Simulation summary

Crystal  Symmetry  Case  Method  Remark  m_e* [m_0]  experiment
GaAlSe3  Cm  -  PBE+D3(BJ)  -  0.19  -
Cs3ZnCl5  I4/mcm  +0.5% uniaxial strain along [100]  GGA-PBEsol  -  0.42  -
MgHgAl4O8  F-43m  -  GGA-PBEsol  -  0.29  -
LiBiTiSnO6  R3  -  GGA-PBEsol  -  3.53  -
InGa4YN6  P3m1  biaxially strained by -1.5% in the (0001) plane, cell otherwise fixed  GLLB-SC  -  0.19  -
InGa2N3  P63mc  -  PBE+D3  -  0.08  -
Al5InAs6  P31m  -  GGA-PBEsol  doubtful  0.13  -
TiWO5  I4mm  -  r²SCAN  doubtful  0.41  -
LiTlBr2  P4/mmm  -  AM05  -  0.36  -
MgCdZnSe3  P3m1  lattice parameters set to MgCdZnS3 values  WC  -  0.13  -
YBi2O4Cl  P4/mmm  -  GGA-PBE  -  0.26  -
Ti3SiO8  C2/m  -  GGA-PBEsol  doubtful  0.91  -
Mg3Zn3Al4N8  C2  under uniaxial strain of -3% in the [010] direction  GGA-PBEsol  -  0.23  -
scandium orthotantalate (ScTaO4)  I-4m2  under uniaxial strain of -1.5% in the [100] direction  r²SCAN  doubtful  0.52  -
Mg3SSe2  P3m1  -  GLLB-SC  -  0.26  -
GaZnInO4  R3m  at 7.5 GPa  GGA-PBEsol  -  0.21  GaZnInO4 (amorphous) at ambient pressure: electron mass 0.34 m_e
PbCdSSe  R3m  (0001) biaxial strain, ε = -1.5%  vdW-DF-C09  doubtful  0.29  -
GeBr4  P-43m  +1.5% biaxial strain in the (001) plane  LAK  doubtful  0.53  -
SnTi2O6  C2  -  GGA-PBEsol  doubtful  2.13  -
ordered Ge0.2Si0.8C  I-4  under uniaxial strain of -1% in the [110] direction  GGA-PBE  -  0.31  -
cubic perovskite KMgF3  Pm-3m  -  r²SCAN  -  0.52  -
Ca3ZrHf2O9  P4/mmm  -  r²SCAN  -  0.53  -
ordered GaSe0.75S0.25  P3m1  (0001) biaxial strain, ε = -2%  optB86b-vdW  doubtful  0.42  -
TiSiO4  P-6m2  -  r²SCAN  doubtful  6.62  -